DFT results

an optimally tuned hybrid (PBE-based) run on tetragonal CsAlSi4Te10 in #82 finished: tuned short-range Fock exchange fraction α = 31.3 %, spread of the Wannier function used for tuning = 2.78 Å²
an optimally tuned hybrid (PBE-based) run on monoclinic Ba2Cu2ThS5 in #12 finished: tuned short-range Fock exchange fraction α = 31.2 %, spread of the Wannier function used for tuning = 2.73 Å²
an optimally tuned hybrid (PBE-based) run on orthorhombic Ba4Sb2O in #54 finished: tuned short-range Fock exchange fraction α = 35.2 %, spread of the Wannier function used for tuning = 4.79 Å²
an optimally tuned hybrid (PBE-based) run on tetragonal PbCd7Be8Te16 in #81 finished: tuned short-range Fock exchange fraction α = 30.6 %, spread of the Wannier function used for tuning = 4.71 Å²
an optimally tuned hybrid (PBE-based) run on orthorhombic CdInBr3 in #62 finished: tuned short-range Fock exchange fraction α = 40.9 %, spread of the Wannier function used for tuning = 2.24 Å²
an optimally tuned hybrid (PBE-based) run on willemite-type Zn2GeO4 finished: tuned short-range Fock exchange fraction α = 29.3 %, spread of the Wannier function used for tuning = 0.86 Å²
an optimally tuned hybrid (PBE-based) run on orthorhombic Cs3NbTe4 in #62 finished: tuned short-range Fock exchange fraction α = 28.9 %, spread of the Wannier function used for tuning = 3.59 Å²
an optimally tuned hybrid (PBE-based) run on tetragonal GaTaO4 in #109 finished: tuned short-range Fock exchange fraction α = 24.3 %, spread of the Wannier function used for tuning = 1.03 Å²
an optimally tuned hybrid (PBE-based) run on tetragonal AcWN3 in #76 finished: tuned short-range Fock exchange fraction α = 12.5 %, spread of the Wannier function used for tuning = 2.31 Å²
an optimally tuned hybrid (PBE-based) run on cubic Ba2HfTiO6 in #225 finished: tuned short-range Fock exchange fraction α = 23.1 %, spread of the Wannier function used for tuning = 1.52 Å²
an optimally tuned hybrid (PBE-based) run on CaMg2Zr3N6 in Fddd finished: tuned short-range Fock exchange fraction α = 16.4 %, spread of the Wannier function used for tuning = 1.92 Å²
an optimally tuned hybrid (PBE-based) run on orthorhombic Li3TaO4 in #31 finished: tuned short-range Fock exchange fraction α = 29.9 %, spread of the Wannier function used for tuning = 1.00 Å²
an optimally tuned hybrid (PBE-based) run on NaMg2GaTe4 in Pmn21 finished: tuned short-range Fock exchange fraction α = 38.9 %, spread of the Wannier function used for tuning = 2.93 Å²
an optimally tuned hybrid (PBE-based) run on rock salt BaO finished: tuned short-range Fock exchange fraction α = 22.8 %, spread of the Wannier function used for tuning = 1.78 Å²
an optimally tuned hybrid (PBE-based) run on Mg3CdIn8S16 in P2/m finished: tuned short-range Fock exchange fraction α = 30.2 %, spread of the Wannier function used for tuning = 1.96 Å²
an optimally tuned hybrid (PBE-based) run on tetragonal RbNaTa2O6 in #123 finished: tuned short-range Fock exchange fraction α = 23.5 %, spread of the Wannier function used for tuning = 1.60 Å²
an optimally tuned hybrid (PBE-based) run on 15R-ZnS finished: tuned short-range Fock exchange fraction α = 33.0 %, spread of the Wannier function used for tuning = 2.04 Å²
an optimally tuned hybrid (PBE-based) run on monoclinic WAs2S2 in #7 finished: tuned short-range Fock exchange fraction α = 24.7 %, spread of the Wannier function used for tuning = 3.67 Å²
an optimally tuned hybrid (PBE-based) run on orthorhombic CsAlO(TeO3) in #36 finished: tuned short-range Fock exchange fraction α = 34.6 %, spread of the Wannier function used for tuning = 1.00 Å²
an optimally tuned hybrid (PBE-based) run on tetragonal TiGe2O6 in #136 finished: tuned short-range Fock exchange fraction α = 24.3 %, spread of the Wannier function used for tuning = 0.93 Å²
an optimally tuned hybrid (PBE-based) run on monoclinic CaMgTeSe in #11 finished: tuned short-range Fock exchange fraction α = 38.3 %, spread of the Wannier function used for tuning = 3.00 Å²
an optimally tuned hybrid (PBE-based) run on triclinic Li3CuGa4Si8O24 in #1 finished: tuned short-range Fock exchange fraction α = 38.3 %, spread of the Wannier function used for tuning = 1.28 Å²
an optimally tuned hybrid (PBE-based) run on Bi2O3 in P-421c finished: tuned short-range Fock exchange fraction α = 18.9 %, spread of the Wannier function used for tuning = 1.23 Å²
an optimally tuned hybrid (PBE-based) run on half-Heusler NbRuSb finished: tuned short-range Fock exchange fraction α = 3.8 %, spread of the Wannier function used for tuning = 3.04 Å²
an optimally tuned hybrid (PBE-based) run on chalcopyrite CuBSe2 in #122 finished: tuned short-range Fock exchange fraction α = 26.2 %, spread of the Wannier function used for tuning = 3.73 Å²
an optimally tuned hybrid (PBE-based) run on trigonal YAgF4 in #143 finished: tuned short-range Fock exchange fraction α = 47.8 %, spread of the Wannier function used for tuning = 1.49 Å²
an optimally tuned hybrid (PBE-based) run on monoclinic PbSeO4 in #15 finished: tuned short-range Fock exchange fraction α = 26.9 %, spread of the Wannier function used for tuning = 0.93 Å²
an optimally tuned hybrid (PBE-based) run on La3SbTe3 in P213 finished: tuned short-range Fock exchange fraction α = 16.0 %, spread of the Wannier function used for tuning = 5.07 Å²
an optimally tuned hybrid (PBE-based) run on rhombohedral CdCl2 in #166 finished: tuned short-range Fock exchange fraction α = 39.8 %, spread of the Wannier function used for tuning = 1.76 Å²
an optimally tuned hybrid (PBE-based) run on La3CuSnSe7 in P63 finished: tuned short-range Fock exchange fraction α = 29.5 %, spread of the Wannier function used for tuning = 2.95 Å²
an optimally tuned hybrid (PBE-based) run on monoclinic W3TeS5 in #6 finished: tuned short-range Fock exchange fraction α = 4.9 %, spread of the Wannier function used for tuning = 4.21 Å²
an optimally tuned hybrid (PBE-based) run on trigonal WBSe3 in #164 finished: tuned short-range Fock exchange fraction α = 9.6 %, spread of the Wannier function used for tuning = 4.27 Å²